Computed values

We ran hybrid DFT (HSE06) on a (11-20)-oriented surface of Sn2Zn2LaMg2 (R-3m) (11.7-Å-thick slab) and found that its electron work function is 3.74 eV.

When a (11-20)-oriented surface of ordered W0.25Mo0.75Ru (P-6m2) (4.1-Å-thick slab) is calculated with r2SCAN+SOC, the electron work function is 4.04 eV.

We ran r2SCAN+D3(BJ) on the point defect v_O⁰ (4-fold site) in PtHfSr2O6 (C2/m) (30-atom supercell, referenced to the pure elements) and found that its formation enthalpy is 3.59 eV.

We ran hybrid DFT (HSE06) on a thin (10-10)-oriented layer of GaY6As2 (thickness: approx. 14 Å, indexing: ordered cell, substitution: Lu for outermost Y) and found that its electron work function is 2.95 eV.